Computed values

OH-terminated anatase TiO2(001) (4.7 terminal OH nm⁻²), C atom (in C3H6O; bonded to O and 2 C, and to O of the surface) of reacted acetone (turned into C3H7O2 (with OH from the slab, on Ti)), surface coverage 0.78 nm⁻²; PBEsol ΔSCF on r2SCAN+rVV10 geometries (remark: not checked against measurements; the real surface's full reconstruction is left out; other products may be lower); core-level C 1s binding-energy shift (relative to C bonded to O and 2 C in gaseous acetone) -0.23 eV
copper [#225], ordered W-for-Cu substitution (1 per 16 Cu sites), neutral Im-3m Cu15W cell, [110] uniaxial tensile loading, all other stresses relaxed to zero; r2SCAN; lateral strain normal to both the tensile axis and [001] at 8.1% elongation 2.6 %; lateral strain normal to both the tensile axis and [001] at 8.8% elongation 3.1 %; lateral strain normal to both the tensile axis and [001] at 10% elongation 4.5 %
amorphous multicomponent oxide with In, Ga and Zn cations in a mole ratio of 1:1:2, O atom (bonded to 1 Ga and 3 Zn; 2.58 Å from the defect) at interstitial H (charge +1; as a hydroxyl; nearest metals Ga at 2.4 Å, Zn at 2.5 Å, Ga at 2.7 Å, Zn at 2.8 Å and In at 2.9 Å); LAK on r2SCAN geometries (remark: such values missed their lab check; a learned potential made the glass); oxygen-17 quadrupolar coupling C_Q -1.94 MHz
CH2CCHC(ads) → CHCCHC(ads) + H(ads) on Al/Cu-terminated θ-CuAl2(101); optB88-vdW//rev-vdW-DF2 (remark: not checked against measurements); surface reaction energy ΔE, each adsorbate in its own cell 0.66 eV
m-hafnium oxide, Rh atom occupying a Hf lattice site, charge +2, spin 3/2, about C1 symmetry, nucleus: O with 3 Hf at 2.05 to 2.12 Å, 5.18 Å from the atom with the most spin; DD-PBE0 on HSE06 geometries (remark: a lower, rearranged state exists; the sign means little, as η is near 1); ¹⁷O quadrupole coupling constant -0.74 MHz
amorphous multicomponent oxide with In, Ga and Zn cations in a mole ratio of 3:2:1, In atom (bonded to 6 O; 3.44 Å from the defect) at an O vacancy with one H 6.8 Å away (charge +1; as H on metal; the missing O was bonded to 2 In, 1 Ga and 1 Zn; the metals nearest to the vacant site are Zn at 1.9 Å, In at 1.9 Å, Ga at 2.3 Å, In at 2.5 Å and In at 3.4 Å); LAK on r2SCAN geometries (remark: such values missed their lab check, which had only other elements; a learned potential made the glass; includes a lasting rearrangement of the glass); indium-115 quadrupolar coupling C_Q 187 MHz
diamond (carbon), substitutional S impurity complexed with a substitutional Be impurity, charge 0, atom: Be with 3 C at 1.61 Å and 1 S at 1.76 Å, part of the defect; r2SCAN ΔSCF (remark: such values missed their lab check, which had only other elements; one k-point can split like atoms by about 0.3 eV); ΔE_B(Be 1s) relative to Be_C (q = -2) 3.19 eV
wurtzite aluminum nitride [#186], Ti atom occupying an Al lattice site, charge 0, spin 1/2, about Cs symmetry, nucleus: N with 3 Al at 1.87 to 1.90 Å and 1 Ti at 1.96 Å, 1.96 Å from the atom with the most spin; HSE06; net p-electron spin within the atom's projector augmented-wave sphere -0.009 electrons
initially bare Al(110), then modified (added Cl: 1.1 per nm²), recoil ejection of AlCl from the surface, kick along the outward normal to the group fragment of 1 Al and 1 Cl as a whole, which has 7 Al-Al bonds to the surface and whose Al lies 2.15 Å below the highest atom, 0.90 nm² cell at 0 K, one trajectory after a recoil of 2.704 eV; r2SCAN molecular dynamics; rise of the fragment of 1 Al and 1 Cl (at 20.77 fs) 0.58 Å; rise of the fragment of 1 Al and 1 Cl (at 38 fs) 1.01 Å; rise of the fragment of 1 Al and 1 Cl (at 65.19 fs) 1.56 Å; rise of the fragment of 1 Al and 1 Cl (at 92.46 fs) 2.00 Å; rise of the fragment of 1 Al and 1 Cl (at 135.31 fs) 2.54 Å; rise of the fragment of 1 Al and 1 Cl (at 189.85 fs) 3.03 Å
Lu2Ni2In [Cmmm], with the a axis shorter than b; r2SCAN; cell length a 3.820 angstrom; b 13.9643 angstrom; lattice parameter c 3.5704 angstrom
a-Ga-Zn-O (cation ratio Ga:Zn = 1:5), Ga atom (neighbours O at 1.81, 1.83 and 1.86 Å; H at 1.64 Å; nearest metal Zn at 2.88 Å; 1.64 Å from the defect) at an O vacancy holding two H (charge +2; as one H on metal and a hydroxyl; the missing O was bonded to 1 Ga and 3 Zn; nearest metals Ga at 1.7 Å, Zn at 2.1 Å, Zn at 2.1 Å, Zn at 2.3 Å and Zn at 3.4 Å); LAK on r2SCAN geometries (remark: such values missed their lab check; a learned potential made the glass); ⁷¹Ga QCC (C_Q) 10.5 MHz; asymmetry parameter η of the electric field gradient tensor 0.38
reaction WBr5(gas) + 5/2 CH3CH(CH3)OH(gas) ⟶ W(solid) + 5/2 CH3C(CH3)O(gas) + 5 HBr(gas); r2SCAN+rVV10//rev-vdW-DF2 (remark: this method missed its lab check, putting depositions too far uphill); electronic energy change of the reaction, ΔE 3.13 eV; Δ_rG at 200 °C, p_i = 1 bar for every gas -0.34 eV; Δ_rG at 300 °C, p_i = 1 bar for every gas -0.92 eV; Δ_rG at 400 °C, p_i = 1 bar for every gas -1.50 eV
bulk SrF2 [Fm-3m], etch reaction SrF2(s) + TMEDA(g) → SrF2(TMEDA)(g) (TMEDA = tetramethylethylenediamine); rev-vdW-DF2//r2SCAN+rVV10 (remark: only r2SCAN+rVV10 has a lab check's verdict); overall reaction energy per removed atom 2.80 eV
sapphire (alumina), vacant O site complexed with an Y atom occupying an Al lattice site, N↑ − N↓ equivalent to 1 μB at q = +3 and 0 μB at q = +2; DD-r2SCAN (remark: such values missed their lab check); lattice relaxation energy in charge state +3, starting from the relaxed structure of charge state +2 1.60 eV; HR factor, q = +3, starting at the q = +2 geometry 25; effective mode energy in charge state +3, one-dimensional +3/+2 configuration coordinate 57 meV; lattice relaxation energy in charge state +2, starting from the relaxed structure of charge state +3 1.74 eV; HR factor, q = +2, starting at the q = +3 geometry 25; effective mode energy in charge state +2, one-dimensional +3/+2 configuration coordinate 63 meV
SiH2I2* → SiHI2* + H* on Cl-precovered, Si-terminated tetragonal WSi2(112) (8.0 Cl/nm²), slab area 1.24 × 10⁻¹⁴ cm² per cell; harmonic transition-state theory on optB88-vdW//rev-vdW-DF2 (remark: the same calculation in rev-vdW-DF2 missed its lab check on clean surfaces' barriers; the layer has a lower arrangement that the search missed; the surface itself rearranges; counts from the reactant's rearranged layer; the top may be too high, as its layer is in a higher form than the reactant's; may include a further rebuilding of the surface; no saddle was found on the path); log10 of the reactive sticking coefficient at 300 °C, neglecting site blocking by the layer -10.1
Ge(100)-(2×1) with every dimer capped by one OH and one H, the OH groups aligned on one side of the row, C atom (in C2H5; bonded to 2 H and C, and to Ge of the surface) of reacted ZnEt2 (split into C2H6OZn (with OH from the slab, on O) and C2H5 (on Ge)), surface coverage 0.78 nm⁻²; r2SCAN on r2SCAN+rVV10 geometries (remark: other products may be lower); Bader charge on C in the ground state -0.31 e; net Bader charge of the core-ionized carbon atom, core-hole charge included -1.19 e; core-hole-induced increase in the adsorbate's Bader electron count (overestimates CT) 0.48